## O dangling bond with two Al back bonds close to the interface of amorphous Al₂O₃ on monolayer MoS₂, 1.3 Å into the amorphous Al2O3 from interface 1
HISS results
remark: one site in one model; shallow levels aren't counted; the defect moves or rebonds away from this site; includes a wider rearrangement of the stack; its depth differs with its charge
thermodynamically stable charge state for a Fermi energy at the VBM of single-layer MoS₂: 1 e
charge state with the lowest formation energy for EF at the CBM of ML MoS₂: -1 e